Within r2SCAN, the SrGaH5(001) surface (space group Pnma) (Sr termination above 2 H) is found to have a surface energy of 0.40 J/m². the Ga2SnTe(101) surface (space group I-42d) (a half-occupied layer of Ga termination above Te) was studied in r²SCAN+rVV10, where its surface energy equals 0.67 J/m². the Sr5YSe6(131) surface (space group C2/m) (Se termination above Sr5YSe4) was studied in r²SCAN+rVV10, where its surface energy equals 0.56 J/m². Within r²SCAN+rVV10, the C8H8NO9Pr(1-10) surface (space group P-1) (a half-occupied layer of H termination above C, H, HO, 2 H, CO, C and CHO3) is found to have a surface energy of 0.55 J/m². Within r²SCAN+U, the Ca2TaVO6(010) surface (space group P21/c) (2 O termination above Ca) is found to have a surface energy of 1.42 J/m². Within r2SCAN, the Na2Ba2B10O17(OH)2(10-1) surface (space group C2) (OH (out of BOH) termination above O, BaBO2, B, B (out of BOH) and BO2) is found to have a surface energy of 0.83 J/m². Within r²SCAN+rVV10, the Ge4SeS3(1-12) surface (space group P-1) (SeS termination above 2 S) is found to have a surface energy of 0.39 J/m². the Sc2FeZnC(110) surface (space group P4/mmm) (a half-occupied layer of Sc termination above FeZnC) was studied in r2SCAN, where its surface energy equals 2.16 J/m².